Calculated properties

When Cu(NH3)Cl (space group I213) is calculated with HSE06 with spin-orbit coupling, the valley splitting at the valence band maximum (HSE06) is 0.000 meV, the HSE06 Rashba fraction of the CBM spin texture is 0.00 % and the Rashba contribution to the spin texture at the valence band edge (HSE06) is 0.00 %.